DFT results

Crystal	Symmetry	System	Theory	Calculated band gap [eV]
Sr2AlNbO6	I4/m	[110] axis strained uniaxially by -1.2%	DSH+SOC	5.80